[DFT (r2SCAN)] potassium aluminum sulfide KAlS2 (R-3m, #166): net magnetization = 0.00 μ_B/atom